Computed values

Crystal	Case	Method	Si-Sb Wiberg bond order (bond to the leaving group)	Intrinsic atomic orbital charge on the central Si [e]	Intrinsic atomic orbital charge on the leaving Sb [e]
first intermediate in the aqueous oxidation of the Si-Sb bond of SiH2(OH)-SbH2 (a cluster model of antimony-doped silicon) by H2O2	3 further explicit waters, etchant at 1 mol/L, multistep oxidation; at this point: adduct	ωB97M-V/SMD//B3LYP-D4	0.88	0.92	0.08